Computed values

Compound & Space group & Case & Functional & Remark & Result \\
\hline
LiTbSe2 & R-3m, No. 166 & native Li interstitial (Li_i), under the most favorable growth conditions for the defect & r2SCAN with HSE06 band edges & - & formation energy with Fermi level in mid gap -0.40 eV \\
C15H12Br2N2O3 & Cc, No. 9 & O-site S (S_O), Wyckoff position 4a at (0.46, 0.21, 0.63), chemical potentials set by the host's decomposition phases & r2SCAN+rVV10 with HSE06 band edges & - & formation energy with Fermi level at valence band top (charge 0) 0.10 eV \\
MnSO3·3H2O & P21/c & (001) surface, ending in half a plane of H over half a plane of H and O & r2SCAN+U+rVV10 & - & moment within spheres of topmost atoms (Mn) 4.18 μB \\
4H-SiC & P63mc & B on C's site next to B on C's site & HSE06 & - & binding energy (positive if they attract) (B_C(0) + B_C(+1) → B_C–B_C(+1)) 0.94 eV; binding energy (positive if they attract) (B_C(0) + B_C(0) → B_C–B_C(0)) 1.01 eV; binding energy (positive if they attract) (B_C(-1) + B_C(0) → B_C–B_C(-1)) 0.52 eV; binding energy (positive if they attract) (B_C(-1) + B_C(-1) → B_C–B_C(-2)) -0.47 eV \\
anatase TiO2 & I4_1/amd, No. 141 & Ti-site Ca (Ca_Ti) & DD-RSH-CAM & - & emission width at 300 K (electron capture at charge -1) 0.83 eV \\
topaz-type Al2GeO4F2 & - & (100)-oriented surface, terminated by 2 O over O, from the bulk band edges & HSE06 & - & electron affinity 4.1 eV \\
alpha-Si3N4 & P31c, No. 159 & N-site B (B_N), 2a site at (0, 0, 0.29) & r2SCAN with HSE06 band edges & - & zero phonon line (hole capture at charge -1) 3.91 eV; relaxation energy (hole capture at charge -1) 1.16 eV; mean phonon energy (hole capture at charge -1) 67 meV; lower bound on the Huang Rhys factor (hole capture at charge -1) 17.3; classical barrier to nonradiative capture (hole capture at charge -1) 1.64 eV; emission peak if radiative (hole capture at charge -1) 2.76 eV \\
La2SnS5 & Pbam, No. 55 & Sn-on-S antisite defect (Sn_S), on the 4g position, fractional coordinates 0.19, 0.07, 0 & HSE06 & - & transition level above valence band (+4/+3) 0.19 eV; transition level below conduction band (+4/+3) 0.40 eV; transition level above valence band (+3/+2) 0.35 eV; transition level below conduction band (+3/+2) 0.25 eV \\
D024 TiNi3 & - & (10-10)-oriented surface, terminated by TiNi over 4 Ni and, on the other side, terminated by 2 Ni over Ti2Ni2 & r2SCAN & - & mean surface energy 2.65 J/m²; mean tensile surface stress averaged over directions 2.2 N/m \\
α-quartz SiO2 & - & Au diffusing interstitially, 1+ charge state & HSE06 & - & migration barrier (along [0 0 1]) 0.28 eV \\
Cd2P2O7 & P-1, No. 2 & (011)-oriented surface, terminated by a half-occupied layer of O over Cd, from the bulk band edges & r2SCAN & - & ionization potential 7.7 eV \\
RbSb2Po4 & P-1, No. 2 & interstitial H atom (H_i) & HSE06 & further charges may be stable & transition level above valence band (+1/-1) 0.47 eV; transition level below conduction band (+1/-1) 0.04 eV \\
corundum Al2O3 & - & diffusion of the N_O-V_O complex, 1- charge state & r2SCAN & At the highest saddle the closed shell isn't the lowest electronic state; this method missed its lab check & migration barrier (in all three dimensions) 5.17 eV \\
HfO2 & Pca21 & Mg on Hf's site next to Zr on Hf's site & r2SCAN & - & metastable transition level above valence band (0/-1) 0.63 eV; metastable transition level above valence band (-1/-2) 0.39 eV \\
SrMnO(BO3) & Pnma, No. 62 & (100)-oriented surface, terminated by O over B, from the bulk band edges & HSE06 & - & electron affinity 3.0 eV \\
AgGaP2Se6 & P-31c, No. 163 & interstitial H atom (H_i), under the most favorable growth conditions for the defect & r2SCAN+rVV10 with HSE06 band edges & - & formation energy with Fermi level in mid gap 1.35 eV \\